Computed values

HSE06 ΔSCF on r2SCAN+rVV10 geometries run on hydroxylated monoclinic HfO2(-111) surface (2.3 terminal OH/nm², 2.3 bridging OH/nm²), Hf atom (bonded to 4 F, and to 2 O of the surface) of intact adsorbed HfF4, areal coverage of 0.76 per square nanometer (remark: not checked against measurements; less sure for a transition metal in a compound) finished: core-level Hf 4f7/2 binding-energy shift (relative to Hf bonded to 4 F in gaseous HfF4) = -2.93 eV